Task: estimate the r²SCAN result for NiBe3O (P-4m2).
Answer: average volume per atom 8.1 A^3/atom

Task: estimate the r²SCAN result for TiYN2 (Pnma).
Answer: ρ_calc 5.68 g/cm^3, E_compound − E_competing phases 80 meV/atom, cohesive energy 6.47 eV atom⁻¹ and density of states at the Fermi energy 0.29 per eV per atom

Q: What does r²SCAN give for Mn4Ir2PtGa (Imm2)?
A: The bulk modulus is 162 GPa.

Task: estimate the r²SCAN result for Mn3Te4 (Cmmm).
Answer: rigidity modulus 24 GPa and Young's modulus 61 GPa

Task: estimate the r²SCAN result for Sr3SnO4 (Pa-3).
Answer: average volume per atom 17.2 A^3/atom

Task: estimate the DD-r²SCANH with spin-orbit coupling result for Bi2Ca2O2Se3 (C2/m).
Answer: DD-r²SCANH E_g(min. direct) − E_g(fundamental) 0.08 eV

Q: What does r²SCAN+rVV10 give for IrBi2Te5 (R-3m)?
A: The average volume per atom is 30.1 A^3/atom.

Q: What does r²SCAN+U give for Ni2Ba3O5 (Cmcm)?
A: The average volume per atom is 17.1 A^3/atom.

Q: What does r²SCAN give for Al2Ru3Mn3Y2B2 (Cm)?
A: The ρ_calc is 6.54 g/cm^3, the E_compound − E_competing phases is 100 meV/atom, the cohesive energy is 5.12 eV atom⁻¹ and the density of states at the Fermi energy is 0.63 per eV per atom.

Q: What does r²SCAN give for MgCu4O3 (C2/c)?
A: The calculated band gap E_g is 0.64 eV.

Task: estimate the r²SCAN result for Hg2GeTe4 (I-4).
Answer: ion-clamped dielectric constant (r²SCAN) 13.22

Task: estimate the r²SCAN result for OsTlO3 (P1).
Answer: net magnetization 0.00 Bohr magnetons per atom

Q: What does r²SCAN+U give for AlInCo2O6 (Fdd2)?
A: The formation energy per atom is -1.80 eV atom⁻¹.

Task: estimate the r²SCAN+rVV10 result for Mg2SrO3 (Immm).
Answer: rigidity modulus 78 GPa and Young's modulus 194 GPa

Task: estimate the r²SCAN+rVV10 result for GeV2Se5 (Pm).
Answer: average volume per atom 22.4 A^3/atom

Q: What does PBEsol give for FeLuC (P4_2/mmc)?
A: The average volume per atom is 13.9 A^3/atom.